First-principles data

Compound; Space group; Theory; Remark; E_form [eV per atom]; experiment
Cs4KF5; No. 79; r2SCAN-L; -; -2.75; -
AgCN; P6mm; r²SCAN; doubtful: it includes the strain energy of another functional's geometry; 0.44; AgCN (R3m): formation enthalpy = 0.50447 eV/atom